Simulation summary

* sodium yttrium bromide (Na3YBr6) in P-31c, no. 163: r²SCAN+rVV10 cell volume per atom 29.3 A^3/atom
* Au1 Ca3 in Pnma, no. 62: DFT-PBE net spin moment 0.00 μB/atom
* NaCaVO4 in Cmcm: DFT-r2SCAN density 3.05 g/cc, energy of cohesion 5.59 eV per atom
* Cu1 Sc1 Se2 in P3m1, no. 156: DFT-r2SCAN net spin moment 0.00 μB/atom